Compound	Functional	Remark	log10(k$_{1}$/s⁻¹), forward step, T = 200 °C	log10(k$_{1}$/s⁻¹), forward step, T = 300 °C	log10(k$_{1}$/s⁻¹), forward step, T = 400 °C	Base-10 logarithm of the per-site reverse rate constant in s⁻¹ at 300 °C and unit coverages
H-elimination step cyclo[CCHCH(O)CHCHCH]* → cyclo[CCCH(O)CHCHCH]* + H* on an Ru(10-15) slab	harmonic transition-state theory on r2SCAN+rVV10//rev-vdW-DF2	the same calculation in rev-vdW-DF2 missed its lab check on barriers	12.2	12.4	12.5	6.4